DFT-r2SCAN predicts that cubic Gd-Co-Pb compound Gd12Co6Pb (Im-3, cubic) has a volume per atom of 25.0 A^3/atom.
DFT-r2SCAN predicts that tetragonal calcium lead tin telluride Ca2PbSnTe4 (P4/mmm, tetragonal) has a volume per atom of 33.2 A^3/atom.
DFT-r2SCAN gives rhombohedral Fe-Co-Al compound Fe2Co2Al (R-3m, rhombohedral) a volume per atom of 11.5 A^3/atom.
DFT-r2SCAN predicts that cubic Rb6O2Te (Fm-3m, cubic) has a volume per atom of 38.5 A^3/atom.